Simulation summary

Li3Mn2SnAs [P4mm] | DFT (r2SCAN) | lead of the lowest order, collinear or not, over parallel spins 265 meV per magnetic atom
AcMnGe [P4/nmm] | DFT (r2SCAN) | lead of the lowest order, collinear or not, over parallel spins 169 meV per magnetic atom
FeReN2 [P-6m2] | DFT (r2SCAN) | lead of the lowest order, collinear or not, over parallel spins 0.0 meV per magnetic atom
Mn7O8 [Fm-3m] | r2SCAN+U | lead of the lowest order, collinear or not, over parallel spins 53 meV per magnetic atom
Mn2Fe6O11 [P1] | r2SCAN+rVV10 | lead of the lowest order, collinear or not, over parallel spins 248 meV per magnetic atom
Li4Fe3CrO8 [R-3m] | r2SCAN+U | lead of the lowest order, collinear or not, over parallel spins 34 meV per magnetic atom
Hf2Re3Fe [P63/mmc] | DFT (r2SCAN) | lead of the lowest order, collinear or not, over parallel spins 56 meV per magnetic atom
Li4Ag2F11 [Amm2] | DFT (r2SCAN) | lead of the lowest order, collinear or not, over parallel spins 32 meV per magnetic atom